First-principles data

| Formula | Symmetry | Case | Method | Maximum PF/τ at 600 K [×10¹⁰ W/(m K² s)] | Maximum PF/τ at 900 K [×10¹⁰ W/(m K² s)] |
|---|---|---|---|---|---|
| hexagonal Ba₃SbBO₃ | P6₃/mmc | conduction-band electrons | HSE06+SOC | 46 | 56 |